Computed values

[r²SCAN+rVV10] orthorhombic Nb2Ir2GaBi (Fdd2), Fe-on-Ir substitution (Fe_Ir), 1 of 8 replaced (remark: doubtful: it includes the strain energy of another functional's geometry): substitution energy = 1.9 eV
[r2SCAN] tetragonal TaW7 (P-4m2), Nb-on-Ta substitution (Nb_Ta), 1 of 4 replaced: substitution energy = 0.1 eV